Calculations on the C(O)-Cl(O) complex in baddeleyite (ZrO2) (charge -2, spin 1/2, on the O site with 4 Zr at a mean 2.21 Å and the O site with 3 Zr at a mean 2.09 Å, about C1 symmetry, nucleus: Zr with 7 O at 2.02 to 2.31 Å, 3.27 Å from the atom with the most spin) with r2SCAN on HSE06 geometries (remark: hardly checked against measurements for such a metal; much of the isotropic part may be the PAW potential's error; the isotropic part is numerically unsure by about 3 MHz; the orbital term is left out, and may be large; the isotropic part lacks core polarization; in a test radical the isotropic part was over 25% off the all-electron value) yield an isotropic component of the ⁹¹Zr hyperfine tensor of 4.96 MHz. Calculations on the F(O)-F(O) complex in ordered Hf0.5Zr0.5O2 (Pc) (polar orthorhombic phase, Hf and Zr in alternate (001) planes, charge -1, spin 1/2, on the O site with 1 Hf and 2 Zr at a mean 2.11 Å and the O site with 1 Hf and 2 Zr at a mean 2.11 Å, about C1 symmetry, nucleus: Zr with 6 O at 2.09 to 2.55 Å and 1 F at 2.14 Å, 3.31 Å from the atom with the most spin) with DD-PBE0 on HSE06 geometries (remark: hardly checked against measurements for such a metal; this charge is never the stable one; much of the isotropic part may be the PAW potential's error; the isotropic part is numerically unsure by about 3 MHz; the orbital term is left out, and may be large; the isotropic part lacks core polarization) yield an isotropic component of the ⁹¹Zr hyperfine tensor of -27.6 MHz.